| Crystal | Symmetry | Case | Functional | Remark | Result |
|---|---|---|---|---|---|
| PbZrO3 | I4/m, tetragonal | - | HSE06@PBE | - | calculated lowest direct band-gap energy E_dir 3.516 eV |
| NbMoN2 | P-3m1, trigonal | uniaxial strain ∥ [0001]: -1% | GGA-PBEsol | - | electronic density of states near the Fermi level (within about 0.2 eV) 0.394 states/eV per atom |
| TiVO4 | Cmmm, orthorhombic | +1.6% biaxial strain parallel to (100), zero out-of-plane strain | GGA-PBEsol | - | calculated energy band gap 0.00 eV |
| AlTiNbO6 | P42nm, tetragonal | - | GGA-PBEsol | - | length of lattice vector a 4.577 Å; lattice parameter c 8.840 Å; density 4.731 g/cm³; mean nearest-neighbor separation 1.923 Å; shortest O–neighbor distance in the first coordination shell 1.900 Å; maximum distance from O to its first-shell neighbors 1.995 Å |
| ordered PbS0.25Se0.25Te0.5 | - | two-dimensional crystal | r²SCAN | - | average electron effective mass 0.70 m_e |
| ordered Cd0.5Zn0.5S | P-4m2, tetragonal | under uniaxial strain of -4.5% in the [100] direction, other dimensions fixed | GGA-PBE | - | strain energy per atom 16.02 meV atom⁻¹; stress along the uniaxial loading direction (positive for tension) -4.774 GPa |
| VCrMo2N4 | P-3m1, trigonal | biaxial ε∥ = -3.6%, (0001) plane | GGA-PBE | doubtful | ε⊥ (normal to the (0001) plane) 1.888 % |
| PbSi7C8 | R3m | -0.5% biaxial strain in the (0001) plane | PET-OMat-S (machine-learned potential) | - | strain energy per atom 0.870 meV atom⁻¹; mean in-plane normal stress in the tension-positive convention -2.438 GPa |
| NiCu2Al6 | P-3m1, trigonal | - | rVV10 | - | electronic density of states near the Fermi level (within about 0.2 eV) 0.327 states/eV per atom |
| ordered In0.4Sc0.2Al0.4N | R3m, rhombohedral | - | PBE+SOC | - | calculated energy band gap 1.31 eV |
| Si2GeO6 | C222, orthorhombic | under uniaxial strain of +2% in the [100] direction, other dimensions fixed | PBEsol+D3 | - | strain energy per atom 3.019 meV atom⁻¹; stress along the uniaxial loading direction (positive for tension) 3.349 GPa |
| CoCdCr4O8 | F-43m, cubic | - | r²SCAN | not the ground state | mh* (harmonic average over directions) 3.720 m_e; maximum local spin moment 2.923 μB |